(100) SrCuPtGe2 surface in I-4m2, No. 119, 12.9 Å thick film
functional: r2SCAN+SOC
work function Φ: 3.76 eV

Ag3Ga2, slab model of the (0001) surface, around 11 Å in thickness
functional: DFT-LDA
work function Φ: 4.24 eV

(110) Fe3AlSi2 surface in P4/mmm, No. 123, 7.8 Å thick film
functional: GGA-PBEsol
work function Φ: 4.95 eV

(11-20) YPt2Al surface in R-3m, No. 166, 8.7 Å thick film
functional: rev-vdW-DF2
work function Φ: 4.49 eV

(110) FePd3Cu surface in Cmcm, No. 63, 7.6 Å thick film
functional: r2SCAN meta-GGA
work function Φ: 4.52 eV

NiHfAs2, slab model of the (001) surface, roughly 13 angstroms thick, using the ordered phase's crystallographic axes, outermost arsenic atoms replaced by bismuth
functional: SCAN+rVV10
remark: doubtful: the run may have ended in a false, metastable or unconverged electronic or spin state
work function Φ: 4.35 eV

Au5Zn4Al in P4/mmm, (110) surface, 8.9 Å film
functional: GGA-PBEsol
work function Φ: 4.83 eV

WNi8 in I4/mmm, (001) surface, 5.3 Å film
functional: GGA-PBEsol
work function Φ: 5.00 eV

La5FeAg2 in Pbam, (100) surface, 9.1 Å film
functional: vdW-DF3-opt2
work function Φ: 3.04 eV

NiAuSn6 in R-3, (10-10) surface, 5.5 Å film
functional: GGA-PBEsol
work function Φ: 4.24 eV

LaPdGaAl in R3m, (11-20) surface, 4.2 Å film
functional: r2SCAN meta-GGA
work function Φ: 3.75 eV

(110) Co2Ni surface in I4/mmm, No. 139, 3.4 Å thick film
functional: r2SCAN meta-GGA
work function Φ: 4.63 eV